ωB97M-V/SMD//B3LYP-D4 predicts that the first transition state in the aqueous cleavage of the Si-O bond of Si(OH)F2-OSiH3 (a cluster model of SiO2) by NH2OH (by its O) (3 further explicit waters, etchant at 1 mol/L, associative path; at this point: Si-O forms) has a Si-O Wiberg bond order (bond to the leaving group) of 0.72, an intrinsic atomic orbital charge on the central Si of 1.99 e, an intrinsic atomic orbital charge on the leaving O of -1.02 e and a Si-O Wiberg bond order (forming bond) of 0.22.

ωB97M-V/SMD//B3LYP-D4 predicts that the second intermediate in the aqueous cleavage of the Si-O bond of SiF3-OSiH3 (a cluster model of SiO2) by water (helped by H2SO4) (3 further explicit waters, etchant at 1 mol/L, its parts already together, associative path; at this point: adduct) has a Si-O Wiberg bond order (bond to the leaving group) of 0.63, an intrinsic atomic orbital charge on the central Si of 2.01 e and an intrinsic atomic orbital charge on the leaving O of -0.98 e.

ωB97M-V/SMD//B3LYP-D4 gives the fourth transition state in the aqueous cleavage of the Si-O bond of Si(OH)3-OSi(OH)3 (a cluster model of SiO2) by HF with H3O⁺ (3 further explicit waters, etchant at 1 mol/L, its parts already together, associative path; at this point: Si-O breaks) a Si-O Wiberg bond order (bond to the leaving group) of 0.22, an intrinsic atomic orbital charge on the central Si of 1.97 e and an intrinsic atomic orbital charge on the leaving O of -0.86 e.

ωB97M-V/SMD//B3LYP-D4 predicts that the second transition state in the aqueous cleavage of the Si-O bond of SiH(OH)2-OSiH3 (a cluster model of hydrogen silsesquioxane) by F⁻ (3 further explicit waters, etchant at 1 mol/L, associative path; at this point: Si-O breaks) has a Si-O Wiberg bond order (bond to the leaving group) of 0.17, an intrinsic atomic orbital charge on the central Si of 1.72 e and an intrinsic atomic orbital charge on the leaving O of -1.04 e.